Simulation summary

compound; symmetry; functional; formation enthalpy [eV per atom]
Sc3Ni4Si4; No. 71; r2SCAN+rVV10; -0.88